crystal & symmetry & case & theory & remark & result \\
\hline
rutile TiO$_{2}$/ZrO$_{2}$ (101) superlattice & - & alternating 1 and 3 cation planes, zero stress, space group Pc & DD-PBE0 on r2SCAN+rVV10 geometries & not checked against measurements & calculated band gap 4.35 eV \\
initially bare Ge(100), with buckled dimers (p(2×2)), then modified (added HF: 4.7 per nm²) & - & recoil ejection of H from the surface, kick along the outward normal to the H atom, which has 1 H-Ge bond to the surface and lies 0.16 Å below the highest atom, 1.28 nm² cell at 0 K, one trajectory after a recoil of 3.387 eV & r2SCAN molecular dynamics & - & force pulling the H back (at 2.25 fs) 2.93 eV/Å; force pulling the H back (at 5.37 fs) 1.66 eV/Å; force pulling the H back (at 10.31 fs) 0.61 eV/Å; force pulling the H back (at 16.32 fs) 0.26 eV/Å \\
(Sr, Zr)-codoped w-GaN with Sr on 8.33% and Zr on 8.33% of cation sites & - & zero stress, single Ga$_{40}$Sr$_{4}$Zr$_{4}$N$_{48}$ SQS, monodomain state & r2SCAN+rVV10 & - & clamped-ion piezoelectric constant e33 -0.87 C/m²; internal-strain part of the piezoelectric constant e33 1.79 C/m²; clamped-ion elastic constant C33 394 GPa \\
a-InGaZnO (In:Ga:Zn = 1:3:2) & - & O atom (bonded to 1 Ga and 3 Zn; 2.64 Å from the defect) at interstitial H (charge -1; as a hydroxyl; nearest metals Zn at 2.4 Å, Zn at 2.4 Å, Zn at 2.4 Å, Ga at 2.6 Å and In at 2.7 Å) & LAK on r2SCAN geometries & such values missed their lab check; a learned potential made the glass; metals trap two of the electrons, and in HSE06 such forms are almost never as stable as charge +1; includes a lasting rearrangement of the glass & quadrupole coupling C_Q of ¹⁷O -1.06 MHz \\
dehydrated amorphous SiO$_{2}$ surface exposing strained silicon atoms and bearing 1.4 free OH groups per square nanometer & - & surface O atom (bonded to 2 Si, and to Al of the adsorbate; 3.0 Å below the adsorbate-free surface's top heavy atom) beside the adsorbed product of the step O-H* + AlMe3 → O-AlMe2* + CH4, coverage = 0.69/nm2 & r2SCAN on r2SCAN+rVV10 geometries & one small patch, and a learned potential made the glass; the surface is metastable, as it has a lower form; the product may have lower forms & Bader charge of O (ground state) -1.66 e; Bader charge of O (with the core hole, counting its charge) -0.96 e \\
MgZnO$_{2}$ & Pmc2$_{1}$ & Au-for-Mg substitution, ordered phase of the alloy & HSE06 & - & distance from the Au atom to its nearest neighbour, O (charge +2) 1.99 Å; displacement of the Au atom from the lattice site (charge +2) 0.40 Å; distance from the Au atom to its nearest neighbour, O (charge +1) 2.07 Å; displacement of the Au atom from the lattice site (charge +1) 0.27 Å; distance from the Au atom to its nearest neighbour, O (charge 0) 2.04 Å; displacement of the Au atom from the lattice site (charge 0) 0.52 Å \\
antipolar Pbca-Hf$_{0.5}$Zr$_{0.5}$O$_{2}$ with 12.5% of the host cations replaced by gallium and 3.12% of the oxygen sites left vacant to compensate & - & coherent with the (001) plane of the polar phase at -2% biaxial strain, in its own most stable orientation, one SQS supercell (Hf$_{14}$Zr$_{14}$Ga$_{4}$O$_{62}$) & r2SCAN+rVV10 & not checked against measurements & energy relative to the polar Pca21 film -5.8 meV per formula unit \\
N on Si's site with added H near the interface of HfO2 on Si(001) & - & 8.2 Å into the Si from interface 2, the lower (001) face of Si against HfO2 & r2SCAN & one site in one model; one charge is only metastable; the passivant doesn't stay bonded at the defect; the same calculation in HSE06 missed its lab check & transition level above valence band of Si (+1/0) -0.53 eV \\
perovskite phase of KTaO$_{3}$ & - & film orientation: (111), biaxial strain: -2%, SG: R-3m, axes: pseudocubic, a ≤ b ≤ c & LDA & the same calculation in r2SCAN+rVV10 missed its lab check; r2SCAN+rVV10 missed a lab check of how strain shifts anatase's soft mode; the soft mode is very sensitive to the pseudopotentials & soft-mode frequency along a 112 cm-1; soft-mode frequency along b 112 cm-1; soft-mode frequency along c 112 cm-1; soft-mode share of the ionic permittivity along a 0.38; soft-mode share of the ionic permittivity along b 0.38; soft-mode share of the ionic permittivity along c 0.38 \\
otherwise H-passivated Si(001)-(2×1) surface & - & band of the bend of SiH bonded to Ge and two Si (2 modes per cell) at the reacting site after the step GeH4(g) → GeH3* + H* (at the two atoms of one dimer (bare Si and bare Ge)), 2.4 nm² supercell & PBEsol & not checked against measurements; the product may have lower forms & infrared intensity (per cell, field normal to the surface) 0.5 km/mol \\
reactant complex of the gas-phase abstraction Ru(cymene)(chd) + OH → Ru(cyclo[CH2CHCHCHCHCH])(cymene) + H2O & - & doublet; chd: 1,3-cyclohexadiene, cymene: p-cymene & ωB97X-D3(BJ) & - & entropy at 298 K and 1 bar relative to the separated reactants -137.6 J/(mol K); Ru-O distance (additional bond between the two reactants) 1.95 Å; Ru-O Mayer bond order (additional bond between the two reactants) 0.88; total Hirshfeld charge on the first reactant's atoms 0.31 e; net spin population on the first reactant's atoms 0.85 \\
monoclinic HfO$_{2}$ & P2$_{1}$/c & Nb-for-Hf substitution next to a N-for-O substitution, charge +1, spin 1/2, on the O site with 3 Hf at a mean 2.08 Å, about C1 symmetry, nucleus: Hf with 6 O at 2.02 to 2.25 Å and 1 N at 2.23 Å, 2.23 Å from the atom with the most spin & PBEsol on HSE06 geometries & hardly checked against measurements for such a metal; this charge is never the stable one; the isotropic part lacks core polarization & isotropic ¹⁷⁷Hf hyperfine coupling a -13.1 MHz; axial ¹⁷⁷Hf hyperfine coupling b (A∥ = a + 2b) -0.39 MHz \\
lone V adatom on TiN(111) with O filling all the sites that the next N layer would occupy & - & - & transition-state theory on RPBE with r2SCAN+rVV10's prefactor & the same calculation in r2SCAN+rVV10 missed its lab check on barriers; functionals disagree on its spin; an idealized termination & rate per path of hopping in the easiest direction (25 °C) 0.068 s⁻¹; rate per path of hopping in the easiest direction (100 °C) 42 s⁻¹; rate per path of hopping in the easiest direction (250 °C) 65000 s⁻¹; rate per path of hopping in the easiest direction (400 °C) 3.8e+06 s⁻¹ \\
gaseous Cr(CO)5(NH3) & - & name: amminepentacarbonylchromium & G0W0@ωB97X-D3(BJ)//ωB97X-D3(BJ) & not checked against measurements & binding energy of occupied level 7 (counted from the highest, with levels of like energy grouped) 14.7 eV; binding energy of occupied level 8 (counted from the highest, with levels of like energy grouped) 15.2 eV; binding energy of occupied level 9 (counted from the highest, with levels of like energy grouped) 15.6 eV; binding energy of occupied level 10 (counted from the highest, with levels of like energy grouped) 16.2 eV; binding energy of occupied level 11 (counted from the highest, with levels of like energy grouped) 17.9 eV; binding energy of occupied level 12 (counted from the highest, with levels of like energy grouped) 18.1 eV \\
cubic ZnS & - & interstitial W atom, chemical potentials referenced to the elemental phases & HSE06 & a lower state may be missing; a hybrid suits this metal reservoir poorly; not checked against measurements & formation energy with Fermi level in mid gap 5.72 eV; most stable charge with Fermi level in mid gap 2 e; formation energy with Fermi level at valence band top (charge +3) 1.29 eV; formation energy with Fermi level at valence band top (charge +2) 2.34 eV; formation energy with Fermi level at valence band top (charge +1) 4.24 eV; formation energy with Fermi level at valence band top (charge 0) 6.97 eV \\
the aqueous cleavage of the V-O bond of VO(OH)2-OVO(OH)2 (a cluster model of V2O5) by H3PO4 & - & 3 further explicit waters, etchant at 1 mol/L, a path on which the metal first binds the new group & ωB97M-V/SMD//B3LYP-D4 & this method missed its lab check; in ωB97M-V/SMD it lies below a neighboring minimum, so is no barrier from that side; includes the metal's uptake of water; the metal may hold too few waters; forms with a further bridge, which can be much lower, were left out & Gibbs energy of the first transition state relative to the separated reactants (V-O forms, 25 °C) 34.7 kJ/mol \\
SiHCl$_{3}$(ads) → SiHCl$_{2}$(ads) + Cl(ads) on iPr-amd-precovered (1.3 nm⁻²) Co/Si-terminated CoSi(100) & - & 1.56 nm² cell, iPr-amd: N,N'-diisopropylacetamidinate & rev-vdW-DF2 & not checked against measurements & reaction energy (each species adsorbed separately) -1.74 eV \\
hydroxylated α-Al2O3(0001), with 15.3 bridging OH per nm² & - & band of the Al-O stretch of OH bonded to two Al (4 modes per cell) at the reacting site after the step O-H* + MoOCl4 → O-MoOCl3* + HCl, 1.4 nm² cell & PBEsol & the product may have lower forms & mean length of the stretching bonds 1.808 Å \\
TaN & P-62m & S trapped at a vacancy of N, S next to 5 Ta and 2 N, including the vacancy's formation, S taken from S2 gas, removed N referred to the pure element & r2SCAN & not checked against measurements & solution energy (without zero-point energy) 3.58 eV; solution energy (with zero-point energy) 3.64 eV \\
cassiterite (SnO$_{2}$) & - & Sc-for-Sn substitution, overall spin moment 1 μB when the defect charge is 0, 0 μB when it is -1 & r2SCAN + one-dimensional multiphonon theory with HSE06 coupling & depends on the cell's size; near or past the s-wave limit, so it only shows fast capture; such values missed their lab check badly, and real capture can be far faster & direct multiphonon capture cross-section at 300 K (hole capture at charge -1) 4.4e-14 cm² \\
amorphous indium zinc oxide with an atomic In:Zn ratio of 1:3 & - & O atom (bonded to 2 In and 2 Zn at 1.95 to 2.31 Å), defect-free, melt-quenched sample 7 & r2SCAN & such values missed their lab check; a learned potential made the glass & quadrupole coupling C_Q of ¹⁷O 1.75 MHz; field-gradient asymmetry η 0.45 \\
amorphous indium gallium oxide with an atomic In:Ga ratio of 1:2 & - & Ga atom (bonded to 5 O at 1.85 to 2.04 Å), defect-free, melt-quenched sample 7 & HSE06 on r2SCAN geometries & such values missed their lab check; a learned potential made the glass & quadrupole coupling C_Q of ⁷¹Ga -11.1 MHz \\
clean Ag(111) & - & ordered monolayer of the carboxylic acid C12H24O2 (R-COOH → RCOO* + ½ H2, R = undecyl), 5.56 × 10¹⁴ molecules/cm², 2 per cell & rev-vdW-DF2 & not checked against measurements & reaction energy per molecule (from the uncoated surface and the gas, negative if favourable) -1.12 eV; reaction energy per area (from the uncoated surface and the gas, negative if favourable) -6.2 eV/nm²; work function of the uncoated surface 4.77 eV \\
SiC & P6$_{3}$mc & knocked-on carbon atom, 4H polytype, PKA on one of the inequivalent sites, coordinated by 4 Si, 192-atom supercell at 0 K, recoil direction about 3° from [10-10] and 59° from the direction to a bonded neighbor, impact parameter 0.7 Å with the Si atom 3.5 Å ahead & r2SCAN molecular dynamics & - & farthest excursion of the struck atom (after a recoil of 11.9 eV) 1.63 Å; farthest excursion of the struck atom (after a recoil of 14.3 eV) 1.95 Å; farthest excursion of the struck atom (after a recoil of 17.2 eV) 2.75 Å; farthest excursion of the struck atom (after a recoil of 20.6 eV) 3.17 Å; farthest excursion of the struck atom (after a recoil of 24.8 eV) 4.25 Å; farthest excursion of the struck atom (after a recoil of 29.7 eV) 4.52 Å \\
wurtzite AlN & P6$_{3}$mc & Cd-for-Al substitution, charge 0, spin 1/2, about C3v symmetry, nucleus: Al with 4 N at 1.89 to 1.92 Å, 7.14 Å from the atom with the most spin & HSE06 & the isotropic part lacks core polarization & principal ²⁷Al hyperfine value (smallest in size) 1.26 MHz; principal ²⁷Al hyperfine value (middle in size) 1.26 MHz; principal ²⁷Al hyperfine value (largest in size) 2.67 MHz \\
dissociation of adsorbed AlI$_{3}$ into adsorbed AlI$_{2}$ and I on the Ti-covered, Al-terminated Al$_{3}$Ti(110) surface (17.9 Ti nm⁻²) & - & 1.4 nm² surface supercell & r2SCAN+rVV10//rev-vdW-DF2 & the same calculation in rev-vdW-DF2 missed its lab check on clean surfaces' barriers; the surface itself rearranges; the program warned about an electronic state; an adsorbate has partly split; it may split as it lands; the saddle is mainly another motion than the bond's breaking; further bonds break past the saddle & activation barrier from the adsorbed reactant 0.07 eV \\
the reaction Al(CH2CHCH2)(C2H5)2* → Al(C2H5)2* + CH2CHCH2* on Al-terminated NiAl(100) & - & - & RPBE//rev-vdW-DF2 & this method puts whole depositions too far uphill & reaction energy (each species adsorbed separately) -0.91 eV \\
MgZnSe$_{2}$ & P-4m2 & Sr-for-Zn substitution, ordered phase of the alloy & HSE06 & - & only stable charge 0.00 e \\
interstitial C near the interface of amorphous Al2O3 on amorphous InGaZn4O7 & - & 1.3 Å into the amorphous Al2O3 from interface 2, bonded to 2 O + 1 Zn at charge +2, bonded to 1 Al + 1 In + 2 O at charge 0 & r2SCAN & one site in one model; one charge is only metastable; includes a wider rearrangement of the stack; not converged with the cell's size; its depth differs with its charge; the same calculation in HSE06 missed its lab check & transition level above valence band of amorphous InGaZn4O7 (+2/+1) 2.35 eV; transition level above valence band of amorphous InGaZn4O7 (+2/0) 2.01 eV \\
gaseous RhCl(PF3) & - & name: chloro(trifluorophosphine)rhodium & binary-encounter-Bethe (BEB) theory on G0W0 levels//ωB97X-D3(BJ) & not checked against measurements; a ground state's spin is unsure & peak total electron-impact ionization cross section 15.1 Å²; electron energy at the peak of the ionization cross section 86 eV \\
CCHCH$_{2}$CHCCHCH$_{2}$CO(ads) → CCHCH$_{2}$CHCCHCHCO(ads) + H(ads) on the Pt(111) surface & - & - & r2SCAN+rVV10//rev-vdW-DF2 & the same calculation in rev-vdW-DF2 missed its lab check & activation barrier from the adsorbed reactant 0.83 eV \\
SiO$_{2}$ on the Si$_{3}$N$_{4}$ substrate & - & N atom (bonded to 3 Si at 1.71 to 1.78 Å; 3.2 Å from the defect's centre; 0.8 Å into the amorphous SiO2 from the interface) at an N vacancy with added Cl (charge 0; 1.9 Å into the amorphous SiO2 from the interface) in a stack & PBEsol ΔSCF on HSE06 geometries & atoms' shifts narrowly missed their lab check; one small model of the interface; atoms move off their sites & core-level N 1s binding-energy shift (relative to the same atom without the defect) 1.03 eV; initial-state part of the N 1s shift (relative to the same atom without the defect) 1.14 eV; final-state (screening) part of the N 1s shift (relative to the same atom without the defect) -0.11 eV \\